Simulation summary

CrTiCl6 (C2), two-dimensional crystal, 1 layer / DFT (LDA) / workfunction 5.43 eV
PbAuY, (110) surface slab, about 10 Å thick, with Hg for the outermost Au / DFT (r2SCAN) / workfunction 4.35 eV
VTi5N6 (C2/m), (100) slab, 12.6 Å film / DFT-PBEsol / workfunction 3.06 eV
B2 AgSc, (110) slab, 7.2 Å film / DFT-PBEsol / workfunction 3.60 eV
SnCu3, (0001) surface slab, about 8 Å thick / DFT-PBEsol / workfunction 4.54 eV
Mn (Fm-3m), (111) slab, 18.2 Å film / DFT-PBE (remark: doubtful) / workfunction 5.08 eV; vs measured: Mn (I-43m): work function 3.9 eV (polycrystal, preferred literature value)
Pb2SSe (C2/m), (010) surface, 10.5 Å film / DFT-PBEsol / workfunction 4.23 eV
ordered Hf0.5Zr0.5N (Pmmn), (100) slab, 4.7 Å film / DFT-PBE / workfunction 3.60 eV
B20 MnSi, (001) slab, 4.5 Å film / DFT-PBEsol / workfunction 4.46 eV
TaNbAsP (Imm2), (010) surface, 6.8 Å film / DFT-PBEsol / workfunction 4.73 eV
α-Pt2Si, (100) slab, 7.9 Å film / DFT-PBEsol / workfunction 5.30 eV; vs measured: Pt2Si (I4/mmm): work function 5.6 eV
2H-WSSe (P6_3mc), two-dimensional crystal, 4 layers / rev-vdW-DF2 (remark: doubtful) / workfunction 3.43 eV
LiYAlSi2 (Imm2), (100) surface, 4.0 Å film / DFT-PBE / workfunction 3.41 eV
FeNi (R-3m), (11-20) slab, 7.5 Å film / DFT-PBE / workfunction 4.20 eV
Cr2MoGe6 (C222), (001) slab, 13.4 Å film / DFT-PBE (remark: doubtful) / workfunction 4.44 eV
InCuTe2 (C2/m), (010) slab, 6.2 Å film / DFT-PBE / workfunction 4.49 eV